When antimony replacing sulfur (3-fold site) in Al<sub>2</sub>S<sub>3</sub> (dialuminum trisulfide) (space group I4<sub>1</sub>md, No. 109) (on 1 of 24 sublattice sites) is calculated with PBEsol+SOC, the net spin magnetization integrated over the cell is 0.994 μ_B, the maximum atom-resolved spin moment is 0.261 μ_B and the maximum magnitude of the site-projected orbital moment is 0.024 μ_B.